{"compound": "transfer of one chlorine atom from AlCl3* to the surface, leaving AlCl2*, on NiAl(110) (Al/Ni-terminated, 8.5 preadsorbed CO/nm²)", "system": "slab cell with a surface area of 0.94 nm²", "method": "harmonic transition-state theory on r²SCAN+rVV10//rev-vdW-DF2", "remark": "the same calculation in rev-vdW-DF2 missed its lab check on clean surfaces' barriers; the barrier may be too high, as the path starts above the reactants' lowest state; the saddle has no imaginary mode on a rigid slab; may be too fast, as any rise to the separated fragments isn't counted", "log10 of the forward rate constant in s⁻¹ (200 °C)": 6.5, "log10 of the forward rate constant in s⁻¹ (300 °C)": 7.4, "log10 of the forward rate constant in s⁻¹ (400 °C)": 8.1}
{"compound": "elementary step cyclo[CCH(O)CH2CH2CHCHCH2CH2]* + O* -> cyclo[CCH(O)CH2CH2CCHCH2CH2]* + OH* on the Ir(100) surface", "method": "harmonic transition-state theory on rev-vdW-DF2", "remark": "this method missed its lab check on barriers", "log10 of the forward rate constant in s⁻¹ (200 °C, per site at unit coverages)": 0.6, "log10 of the forward rate constant in s⁻¹ (300 °C, per site at unit coverages)": 2.9, "log10 of the forward rate constant in s⁻¹ (400 °C, per site at unit coverages)": 4.5, "log10 of the backward rate constant in s⁻¹ (300 °C, per site at unit coverages)": -2.2}
{"compound": "RuCl4* + Si* → RuCl3* + SiCl* on Ru(0001) predosed to 11.8 Si per nm²", "system": "slab cell with a surface area of 1.02 nm²", "method": "harmonic transition-state theory on rev-vdW-DF2", "remark": "this method missed its lab check on clean surfaces' barriers; it may split as it lands; the layer has a lower arrangement that the search missed; the barrier may be too high, as the path starts above the reactants' lowest state; the surface itself rearranges; a lower path, on which other bonds change too, may exist; only an estimate, as no saddle converged; may be too fast, as any rise to the separated fragments isn't counted", "log10 of the forward rate constant in s⁻¹ (200 °C, per site at unit coverages)": -2.9, "log10 of the forward rate constant in s⁻¹ (300 °C, per site at unit coverages)": 0.0, "log10 of the forward rate constant in s⁻¹ (400 °C, per site at unit coverages)": 2.1}
{"compound": "surface reaction H2* + Cl* ⟶ HCl* + H* over mixed Al–Sc-terminated Al3Sc(111) with 8.6 nm⁻² of preadsorbed Cl", "system": "slab cell with a surface area of 1.16 nm²", "method": "harmonic transition-state theory on r²SCAN+rVV10//rev-vdW-DF2", "remark": "the same calculation in rev-vdW-DF2 missed its lab check on clean surfaces' barriers", "log10 of the forward rate constant in s⁻¹ (200 °C, per site at unit coverages)": -4.0, "log10 of the forward rate constant in s⁻¹ (300 °C, per site at unit coverages)": -1.7, "log10 of the forward rate constant in s⁻¹ (400 °C, per site at unit coverages)": 0.0, "log10 of the backward rate constant in s⁻¹ (300 °C, per site at unit coverages)": 7.8}